Calculated properties

- O vacancy with added F near the amorphous Al2O3/amorphous InGaZnO4 interface, 0.2 Å into the amorphous InGaZnO4 from interface 1: HISS (remark: one site in one model; shallow levels aren't counted) charge state stable throughout the band gap of amorphous InGaZnO4 1 e
- aluminum on the gallium site with added hydrogen near the interface of a-SiO2 on a-InGaZnO4, 6.4 Å into the amorphous InGaZnO4 from interface 1: DFT-r2SCAN (remark: one site in one model; shallow levels aren't counted) charge state stable throughout the band gap of amorphous InGaZnO4 1 e